First-principles data

LiSeAsS (Pm) | PET-MAD-S 1.6 (machine-learned potential) | incompressibility: 29 GPa
WBO4 (I-4) | r2SCAN meta-GGA | cell volume per atom: 15.7 Å³/atom
SnGeO4 (Cmmm), 1 + 1 superlattice | rigid-ion Morse (force field) | incompressibility: 247 GPa
SrRhO (P42/mmc) | TM | calculated energy band gap: 0.00 eV
CsScTe2 (R-3m) | HSE06 hybrid DFT | density: 4.988 g/cm3 | avg. NN distance rNN: 3.170 Å | a-axis length: 4.349 Å | c: 26.41 Å | mean Sc–neighbor distance (6 nearest neighbors): 2.970 Å
Li4SiGeTe6 (Pmm2), 2 + 2 superlattice | PET-OMAD-S+D3(BJ) (machine-learned potential) | formation enthalpy: -0.43 eV atom⁻¹
ZrRu2SiGe (Pmmn), 2 + 2 superlattice | r2SCAN meta-GGA | cell volume per atom: 16.1 Å³/atom
CaMgSbI, 2D form, two layers, turned 180°, I over Ca | DFT-LDA | calculated energy band gap: 1.56 eV
LaYCd6 (P4/mmm), 1 + 1 superlattice | PET-OMAD-S (machine-learned potential) | formation enthalpy: -0.28 eV atom⁻¹
Cd4S2SeTe (I-4) | BLYP (remark: doubtful: it includes the strain energy of another functional's geometry) | formation enthalpy: -0.61 eV atom⁻¹
IrAl2 (Fm-3m) | BEEF-vdW | cell volume per atom: 17.1 Å³/atom
Ce2Co2SiGeH2 (P4mm), 1 + 1 superlattice | MACE-MPA-0 (machine-learned potential) | incompressibility: 95 GPa